crystal; symmetry; case; functional; remark; electronic contribution to the thermal conductivity of the paramagnetic phase at 600 K (DMFT) [W/mK]
MnDyB4; Pbam; double counting: fixed, bands: r2scan, kelvin: 600; r²SCAN+DMFT at 600 K with a fixed double counting; with mostly assumed scattering; 6.9